According to RPBE on r²SCAN+rVV10 geometries, one Ga adatom on unsupported graphene with a divacancy whose 4 edge carbons are replaced in alternation by N and O (remark: the same calculation in r2SCAN+rVV10 missed its lab check) has a binding energy (at its deepest site, against the free atom, positive if bound) of 1.87 eV, an energy relative to the free atom (at the transition state for passing through) of 0.49 eV, an energy relative to an adatom on the pristine sheet (at its deepest site) of -1.39 eV and an energy relative to an adatom on the pristine sheet (at the transition state for passing through) of 0.97 eV.